First-principles data

According to transition-state theory on RPBE//r2SCAN+rVV10, the reaction Si-H* + AlMe2Cl → Si-AlMeCl* + CH4 (ligand exchange on a hydrogen-ended surface) on Si(100)-(2×1):H (one H per dimer atom) (calculated in a cell of 1.18 square nanometers) (remark: not checked against measurements) has a log10 of the number of barrier crossings per second per free site from the gas at 1 Torr and 100 °C of -18.6, a log10 of the number of barrier crossings per second per free site from the gas at 1 Torr and 200 °C of -14.6, a log10 of the number of barrier crossings per second per free site from the gas at 1 Torr and 300 °C of -12.0 and a log10 of the number of barrier crossings per second per free site from the gas at 1 Torr and 400 °C of -10.1.